With r²SCAN+rVV10, we obtain for HBr on 2×1-reconstructed Si$_{0.5}$Ge$_{0.5}$(100) with both atoms of each dimer capped by one H (coverage 0.82 per nm², intact) (remark: one random arrangement of the alloy) a net Bader charge of the adsorbate of -0.03 e and a shift in the local vacuum level above the surface upon adsorption of 0.12 eV.
With r²SCAN+rVV10, we obtain for the C$_2$H$_6$/β-Si$_3$N$_4$(0001) adsorption system with site densities of 6.0 per nm² for NH$_2$ and 6.0 per nm² for NH (coverage 0.67 per nm², intact) a net Bader charge of the adsorbate of -0.01 e and a shift in the local vacuum level above the surface upon adsorption of 0.06 eV.
Calculations on BF adsorbed on Rh(111) with rev-vdW-DF2 yield a net Bader charge of the adsorbate of 0.18 e, a work function change upon adsorption at one adsorbate per 1.01 nm² of 0.21 eV and a highest harmonic vibrational frequency of the adsorbate of 1262 cm⁻¹.
Calculations on CO$_2$ adsorbed on the bare a-InGaZnO$_4$ surface (a = amorphous) (coverage 0.86 per nm², intact) with r²SCAN+rVV10 (remark: one small patch, and a learned potential made the glass; a bond of the surface opens) yield a net Bader charge of the adsorbate of -0.17 e and a shift in the local vacuum level above the surface upon adsorption of 0.19 eV.
Calculations on Al(N(CH3)2)3Cl adsorbed on Al-terminated RuAl(100) with rev-vdW-DF2 yield a net Bader charge of the adsorbate of -1.25 e, a work function change upon adsorption at one adsorbate per 1.61 nm² of -0.05 eV and a highest harmonic vibrational frequency of the adsorbate of 3044 cm⁻¹.
Calculations on B2 adsorbed on Si-terminated tetragonal WSi2(112) with rev-vdW-DF2 yield a net Bader charge of the adsorbate of -1.76 e, a work function change upon adsorption at one adsorbate per 1.24 nm² of 0.20 eV and a highest harmonic vibrational frequency of the adsorbate of 1134 cm⁻¹.
With r²SCAN+rVV10, we obtain for AlMeCl2 adsorbed on amorphous Al2O3 with 7.2 OH per nm² (coverage 0.90 per nm², intact) (remark: one small patch, and a learned potential made the glass; the surface is metastable, as it has a lower form) a net Bader charge of the adsorbate of 0.05 e and a shift in the local vacuum level above the surface upon adsorption of 0.53 eV.
With rev-vdW-DF2, we obtain for atomic H on CO-precovered Ir(111) (7.8 CO/nm²) (1.03 nm² cell) a net Bader charge of the adsorbate of -0.08 e, a change in surface work function after adsorption of 0.00 eV and a highest harmonic vibrational frequency of the adsorbate of 2103 cm⁻¹.
With rev-vdW-DF2, we obtain for adsorbed IrH(PF$_3$) on Al/Ir-terminated IrAl(110) a net Bader charge of the adsorbate of -1.14 e, a work function change upon adsorption at one adsorbate per 1.02 nm² of 0.23 eV and a highest harmonic vibrational frequency of the adsorbate of 1556 cm⁻¹.
Calculations on MoH2Cp2 adsorbed on Mo(110) precovered with 11.4 H per nm² (1.75 nm² cell) with rev-vdW-DF2 (remark: an adsorbed state may be short-lived) yield a net Bader charge of the adsorbate of -1.32 e, a change in surface work function after adsorption of -0.81 eV and a highest harmonic vibrational frequency of the adsorbate of 3156 cm⁻¹.
With rev-vdW-DF2, we obtain for cyclo[C(CH)CHCHCHCH] on Ni-terminated δ-Ni$_2$Si(100) (axes b < a < c) a net Bader charge of the adsorbate of -0.97 e, a work function change upon adsorption at one adsorbate per 1.05 nm² of -0.48 eV and a highest harmonic vibrational frequency of the adsorbate of 3130 cm⁻¹.
With rev-vdW-DF2, we obtain for Si-terminated TiSi(210) (lattice constants b < c < a) with adsorbed CH a net Bader charge of the adsorbate of -1.43 e, a work function change upon adsorption at one adsorbate per 0.97 nm² of -0.04 eV and a highest harmonic vibrational frequency of the adsorbate of 3011 cm⁻¹.
With r²SCAN+rVV10, we obtain for MeNH2 adsorbed on bare Co(0001) (coverage 1.19 per nm², intact) a net Bader charge of the adsorbate of 0.08 e, a Φ(with adsorbate) − Φ(without adsorbate) of -1.18 eV and a modulus of the adsorbate's Hirshfeld-projected spin magnetic moment of 0.04 μB.
With rev-vdW-DF2, we obtain for adsorbed SiHCl on Cu(111) a net Bader charge of the adsorbate of 0.10 e, a work function change upon adsorption at one adsorbate per 0.9 nm² of 0.15 eV and a highest harmonic vibrational frequency of the adsorbate of 2085 cm⁻¹.
With r²SCAN+rVV10, we obtain for SiH$_2$Cl$_2$ adsorbed on TiN(111) terminated by a complete O layer on the sites of the next N layer (coverage 1.08 per nm², intact) (remark: an idealized termination) a net Bader charge of the adsorbate of 0.02 e and a Φ(with adsorbate) − Φ(without adsorbate) of -0.14 eV.
With rev-vdW-DF2, we obtain for Ru(10$\bar{1}$5)-adsorbed BHN(C(CH$_3$)(NCH$_3$))(CH$_3$) (remark: a bond is so stretched that an adsorbate may be little more than its pieces) a net Bader charge of the adsorbate of -0.20 e, a work function change upon adsorption at one adsorbate per 1.35 nm² of -1.03 eV and a highest harmonic vibrational frequency of the adsorbate of 3060 cm⁻¹.
Calculations on CH3C adsorbed on Al-terminated Al3Ta(110) with rev-vdW-DF2 yield a net Bader charge of the adsorbate of -1.77 e, a work function change upon adsorption at one adsorbate per 1.4 nm² of 0.03 eV and a highest harmonic vibrational frequency of the adsorbate of 2938 cm⁻¹.
Calculations on SF6 adsorbed on Si(100)-(2×1), with one NH2 and one H on each dimer, and every NH2 on the same side of the row (coverage 0.85 per nm², intact) with r²SCAN+rVV10 (remark: at best metastable, as a reacted form is lower in r2SCAN+rVV10) yield a net Bader charge of the adsorbate of -0.03 e and a shift in the local vacuum level above the surface upon adsorption of -0.03 eV.
With rev-vdW-DF2, we obtain for N(CH3)2 adsorbed on Al/Ni-terminated NiAl(110) precovered with 7.5 Cl per nm² (0.94 nm² cell) a net Bader charge of the adsorbate of -0.78 e, a change in surface work function after adsorption of -0.52 eV and a highest harmonic vibrational frequency of the adsorbate of 3146 cm⁻¹.
With rev-vdW-DF2, we obtain for a single H atom bound to the Si-terminated tetragonal MoSi$_2$(112) slab already carrying 9.7 F adatoms per nm² (1.24 nm² cell) (remark: the surface itself rearranges; may include a further rebuilding of the surface) a net Bader charge of the adsorbate of -0.60 e, a change in surface work function after adsorption of 0.06 eV and a highest harmonic vibrational frequency of the adsorbate of 1696 cm⁻¹.
With r²SCAN+rVV10, we obtain for NH$_2$ on the diamond (100) (2×1) reconstructed surface with each dimer atom capped by one H (coverage 0.99 per nm², intact) a net Bader charge of the adsorbate of -0.04 e, a shift in the local vacuum level above the surface upon adsorption of 0.03 eV and a modulus of the adsorbate's Hirshfeld-projected spin magnetic moment of 0.91 μB.
With r²SCAN+rVV10, we obtain for Hf(NMe2)4 adsorbed on hydroxylated monoclinic HfO2(001), with 7.6 bridging OH per nm² (coverage 0.95 per nm², intact) (remark: at best metastable, as a reacted form is lower in r2SCAN+rVV10) a net Bader charge of the adsorbate of 0.12 e and a shift in the local vacuum level above the surface upon adsorption of -0.57 eV.
With r²SCAN+rVV10, we obtain for ZnEt2 adsorbed on bare MgO(100) (coverage 0.71 per nm², intact) a net Bader charge of the adsorbate of -0.16 e and a shift in the local vacuum level above the surface upon adsorption of 0.35 eV.
With rev-vdW-DF2, we obtain for Al(N(CH3)2)(Me-amd) adsorbed on Al/Rh-terminated RhAl(110) (Me-amd: N,N'-dimethylacetamidinate) a net Bader charge of the adsorbate of 0.46 e, a work function change upon adsorption at one adsorbate per 1.77 nm² of -0.99 eV and a highest harmonic vibrational frequency of the adsorbate of 3053 cm⁻¹.